{"formula": "Hg2CdZnS4 (mercury cadmium zinc sulfide)", "sg": "#25", "xc": "r2SCAN", "elastic shear modulus [GPa]": 19, "Young's modulus (Y) [GPa]": 51}